DFT results

DFT (r2SCAN) run on hexagonal Cu3K2S3 (P-62m) finished: V/N = 23.9 Å3/atom
r2SCAN+rVV10 run on Mg2PdIn2 (P4/mmm) finished: solar absorptance of a flat surface = 16 %, −Re(ε)/Im(ε) at a wavelength of 633 nm = 1.95, reflectance at 633 nm = 86 %, luminous transmittance in daylight (10 nm film) = 21 %, polarization contrast in reflectance at 633 nm = 2 points, second-largest principal plasma energy ħω_p as a fraction of the largest = 1
hybrid DFT (HSE06) run on BaHf(BO3)2 (R-3) finished: theoretical band-gap energy = 6.60 eV
DFT (r2SCAN) run on hexagonal GaTi2 (P63/mmc) finished: largest site-resolved magnetic moment = 1.05 Bohr magnetons, saturation magnetization = 0.18 T, abs((N_↑ − N_↓)/(N_↑ + N_↓)) at EF = 24 %, E(lowest non-FM order) − E(FM) = 36 meV per magnetic atom
r2SCAN+rVV10 run on rhombohedral Zr2MgCF4 (R-3m) finished: V/N = 12.0 Å3/atom
DFT (r2SCAN) run on Y5Rh3 (P63/mcm) finished: theoretical density = 6.72 g/cc, formation energy ΔEcp relative to the most competing phases = 39 meV/atom, E_coh = 5.31 eV atom⁻¹, total DOS at the Fermi energy = 0.87 per eV per atom
an independent-particle absorption spectrum (r2SCAN, shifted to HSE06's gap) run on trigonal SnTiO3 (P-31m) finished: birefringence at a wavelength of 589 nm = 0.126, n at 589 nm = 2.00, theoretical absorption onset offset E_onset − Eg = 0.39 eV
DFT (r2SCAN) run on monoclinic Zr2NaN3 (C2/m) finished: theoretical density = 5.53 g/cc, formation energy ΔEcp relative to the most competing phases = 44 meV/atom, E_coh = 6.02 eV atom⁻¹